Computed values

- SrNp2N4 in I41/amd: DFT-r2SCAN VB effective density of states at 300 K 1.1e+20 cm⁻³, E(VB) − E(VB−1) in the spin channel of the valence-band maximum 0.00 eV, energy distance to the opposite-spin VBM 1.14 eV
- TlIrF6 in R-3: DFT-r2SCAN VB effective density of states at 300 K 4.6e+20 cm⁻³, E(VB) − E(VB−1) in the spin channel of the valence-band maximum 1.23 eV, energy distance to the opposite-spin VBM 0.32 eV